α-cristobalite SiO2(101) with a single-silanol density of 4.9 nm⁻², band of the O-H stretch of hydrogen-bonded OH bonded to Si (one mode per cell) at the reacting site after the step O-SiMe3* + WF6 → O-WF5* + SiMe3F (earlier: SiMe3(NMe2) binds at O-H and loses NMe2 as HNMe2), 1.6 nm² per periodic cell by r2SCAN+rVV10 (remark: such values missed their lab check in r2SCAN+rVV10; the product may have lower forms) => harmonic vibrational frequency 3784 1/cm, harmonic frequency ω of the deuterated analog (D for H) 2756 1/cm